Simulation summary

Within PET-MAD-S 1.6 (machine-learned potential), neutral scandium on the indium site (ScIn) in ordered Sc0.5In0.5N (R-3m) (28-atom cell, chemical potentials of the pure elements) is found to have a formation energy E_f of -4.57 eV. TaCo2Al (P4/mmm) was studied in PET-OMat-S (machine-learned potential), where its elastic stiffness constant C44 equals 99.88 GPa and its Hill-averaged Poisson ratio equals 0.314. Within DFT (PBEsol), a TaNb2CN2(010) slab (Imm2) (6.6 Å slab) is found to have a density of states within about 0.2 eV of the Fermi energy of 0.548 states/eV per atom. Within rigid-ion Morse (force field), a TiGeO4(001) slab (P-421m) (5.9 Å slab) is found to have a surface formation energy of 1.66 J m-2.